At the PBEsol level, Nb3ZrN4 in P-6m2 shows a lowest q = 0 optical phonon frequency ν<sub>opt</sub> (minus sign if imaginary) of 120.2 cm-1, a phonon contribution to the basal-plane electrical resistivity at 300 K of 17.47 μΩ·cm, a phonon-limited resistivity along the c axis at 300 K of 75.86 μΩ·cm, a dimensionless electron–phonon coupling λ<sub>el</sub>-ph of 0.194 and an electron MFP at 300 K of 12.91 nm.